Calculated properties

| Formula | Case | Method | Remark | Core-level Br 3d5/2 binding energy (from the vacuum level of the adsorbate-free surface, calibrated to one measured line) [eV] |
|---|---|---|---|---|
| α-cristobalite SiO2 (101) with silanol number α_OH = 4.9 nm⁻² (single silanols) | Br atom (bonded to Ta; Br-Ta 2.40 Å) of intact adsorbed TaBr5, coverage 0.61 per nm² | HSE06 ΔSCF on r2SCAN+rVV10 geometries | its lab check passed, but had no case like this | 75.28 |